Simulation summary

BeGeB2N4 (I-42m)
functional: DD-RSH-CAM with spin-orbit coupling
theoretical bandgap energy: 5.33 eV

calcite-type AlBO3
functional: GW (G0W0@r2SCAN)
theoretical bandgap energy: 9.45 eV

Ca3YCoHf6Ti5O28 (P1)
functional: HSE06
theoretical bandgap energy: 4.03 eV

ZnAl2SiN4 (Pmn21)
functional: HSE06
theoretical bandgap energy: 5.19 eV

Al2O (Fm-3m)
functional: HSE06
theoretical bandgap energy: 0.00 eV

GaGeNbO6 (P42nm)
functional: HSE06
theoretical bandgap energy: 3.35 eV

Li2CuNbSe2S2 (Cmm2)
functional: HSE06
theoretical bandgap energy: 2.79 eV

Cs5TlSc2(BO3)4 (P-1)
functional: DD-r2SCANH with spin-orbit coupling
theoretical bandgap energy: 5.94 eV

AlSbSe3 (Cmc21)
functional: DD-r2SCANH with spin-orbit coupling
theoretical bandgap energy: 2.05 eV

W3Si4O8S6 (P-62m)
functional: DD-r2SCANH with spin-orbit coupling
theoretical bandgap energy: 2.59 eV

Y2W3O12 (C2/c)
functional: r²SCAN
theoretical bandgap energy: 4.17 eV

Bi2ThO4Cl2 (I4/mmm)
functional: HSE06
theoretical bandgap energy: 3.10 eV